Simulation summary

| formula | symmetry | system | theory | remark | calculated energy separation between the highest filled and lowest empty states [eV] |
|---|---|---|---|---|---|
| Sr3Al2Ge4 | C2/m | Tl substituting for Al, 1 in 6 | MS0 | - | 0.000 |
| Mo₄S₂Se₃Te₃ | No. 1 | substitutional Br impurity at the Te site (Br_Te) (site 3 of 3), 1 of 6 replaced | HSE06+D3(BJ) | doubtful: a missing or small moment may come from starting with too little spin, or none | 0.000 |